Computed values

intermetallic OsAl in Pm-3m, antimony diffusion via vacancies, substitutional on the Al site, paired with V_Al; optB86b-vdW on r2SCAN geometries (remark: the same calculation in r2SCAN missed its lab check; an upper bound); activation energy of diffusion at a fixed vacancy concentration 3.29 eV
SiHCl3 adsorbed on bare rutile TiO2(110), coverage 0.87 per nm², intact; r2SCAN+rVV10 (remark: at best metastable, as a reacted form is lower in r2SCAN+rVV10); shortest bond from adsorbate Cl to surface Ti 2.90 Å; largest change in Si-Cl bond length on adsorption 0.024 Å; largest change in Si-H bond length on adsorption -0.008 Å
amorphous Ga-Zn mixed oxide with a molar Ga-to-Zn ratio of 5:1, O atom (bonded to 2 Ga and 1 Zn; 3.05 Å from the defect) at interstitial H (charge -1; as a hydroxyl; nearest metals Ga at 2.3 Å, Zn at 2.4 Å, Ga at 2.6 Å, Ga at 3.1 Å and Zn at 3.2 Å); DFT (r2SCAN) (remark: not checked against measurements; a learned potential made the glass; metals trap two of the electrons; without the cell's charged background, about 0.2 eV higher per unit of positive charge; with the core hole its sign may differ); initial-state O 1s binding-energy shift (relative to its element's mean in the defect-free film) -0.43 eV; initial-state O 1s binding-energy shift (relative to the same atom without the defect) 0.00 eV
AlN(0001) with a 3:4 ratio of adsorbed F to top-layer Al, Zn atom (bonded to 2 C, and to F and 2 Al of the surface) of intact adsorbed ZnEt2, coverage 1.00 × 10¹⁴ cm⁻²; HSE06 ΔSCF on r2SCAN+rVV10 geometries (remark: not checked against measurements; the slab has an unscreened polarization field; at best metastable, as a reacted form is lower; a bond of the surface opens); core-level Zn 2p3/2 binding-energy shift (relative to Zn bonded to 2 C in gaseous ZnEt2) 1.10 eV